Compound & Space group & Theory & Result \\
\hline
NaAgBiO$_{3}$ & No. 34 & r2SCAN & heat of formation -1.01 eV/atom \\
tetragonal GdO(OH) & - & r2SCAN & volume per atom 11.0 Å3/atom \\
CsNaGe$_{2}$Cl$_{6}$ & No. 225 & r2SCAN+rVV10 & density 3.05 g/cm3; energy above the lowest-energy combination of other phases 109 meV atom⁻¹; cohesive energy (E$_{coh}$) 3.20 eV/atom \\
YPdAs & No. 62 & r2SCAN & magnetic moment 0.00 μB/atom \\